La4PTe3 (R-3m) was studied in hybrid DFT (HSE06), where its density of states within about 0.2 eV of the Fermi energy equals 0.426 states/eV per atom.
Pt2B (Pnnm) was studied in DFT (r2SCAN), where its density of states within about 0.2 eV of the Fermi energy equals 0.220 states/eV per atom.
Cu3TiZr2 (P4/mmm) was studied in HSE12s, where its density of states within about 0.2 eV of the Fermi energy equals 0.417 states/eV per atom, its spin polarization near EF equals -10.90 % and its largest atomic spin magnetic moment equals 1.129 μ_B.
FeMnF6 (R-3) (lattice fixed to that of MnNiF6) was studied in DFT (r2SCAN), where its density of states within about 0.2 eV of the Fermi energy equals 0.436 states/eV per atom, its spin polarization near EF equals 98.47 % and its largest atomic spin magnetic moment equals 4.130 μ_B.
V2TaHfO6 (R3) was studied in DFT (r2SCAN), where its density of states within about 0.2 eV of the Fermi energy equals 0.341 states/eV per atom, its spin polarization near EF equals 99.25 % and its largest atomic spin magnetic moment equals 2.409 μ_B.
Within rSCAN, Ag3Cu2NiSn2 (R3m) (at 16 GPa) is found to have a density of states within about 0.2 eV of the Fermi energy of 0.280 states/eV per atom.
TiMo2Al2 (P4/mbm) was studied in HSEsol, where its density of states within about 0.2 eV of the Fermi energy equals 0.154 states/eV per atom.
Ti5HfC4 (P3m1) was studied in DFT (LDA), where its density of states within about 0.2 eV of the Fermi energy equals 0.330 states/eV per atom.
Within DFT (r2SCAN), Ga2Nb5C3 (R-3m) (lattice fixed to that of V5Ga2C3) is found to have a density of states within about 0.2 eV of the Fermi energy of 0.201 states/eV per atom.
NiRhPt (P3m1) was studied in r²SCAN+rVV10, where its density of states within about 0.2 eV of the Fermi energy equals 1.124 states/eV per atom, its spin polarization near EF equals -41.29 % and its largest atomic spin magnetic moment equals 1.091 μ_B.
Within mBEEF, gadolinium ditelluride (GdTe2) (P4/nmm) (+2% strain along [001], no Poisson relaxation) (remark: doubtful) is found to have a density of states within about 0.2 eV of the Fermi energy of 0.219 states/eV per atom.
W3Ta2 (R-3m) (-4.5% axial strain in the [0001] direction) was studied in vdW-DF-cx, where its density of states within about 0.2 eV of the Fermi energy equals 0.514 states/eV per atom, its elastic strain energy equals 36.44 meV per atom and its uniaxial stress (tension positive) equals -17.12 GPa.
Within AM05, Cu2YAl (Fm-3m) (lattice fixed to that of AlYAg2) is found to have a density of states within about 0.2 eV of the Fermi energy of 0.451 states/eV per atom and a mean Fermi velocity ⟨vF⟩ of 6.000 10⁵ m/s.
Within vdW-DF-cx, Ni2YGe2 (I4/mmm) is found to have a density of states within about 0.2 eV of the Fermi energy of 0.665 states/eV per atom.
PbCuAgY (F-43m) was studied in vdW-DF3-opt1, where its density of states within about 0.2 eV of the Fermi energy equals 0.336 states/eV per atom, its mean Fermi velocity ⟨vF⟩ equals 8.544 10⁵ m/s, its isotropic shear modulus μ (Hill approximation) equals 18.19 GPa, its Young's modulus (Voigt–Reuss–Hill average) equals 50.79 GPa, its elastic tensor component C11 equals 89.70 GPa and its elastic tensor component C12 equals 76.96 GPa.
Within SCAN+rVV10, MoW4Ta2 (R-3m) (+2.4% axial strain in the [0001] direction) is found to have a density of states within about 0.2 eV of the Fermi energy of 0.354 states/eV per atom.